{"compound": "rhombohedral ScAlCr2O6", "space_group": "R3, rhombohedral", "method": "HSE", "maximum magnitude of the atomic-sphere moment μ(Cr) [μB]": 2.48}
{"compound": "hexagonal LiCe4OS6", "space_group": "P63mc, hexagonal", "method": "HSE", "maximum magnitude of the atomic-sphere moment μ(Ce) [μB]": 0.90}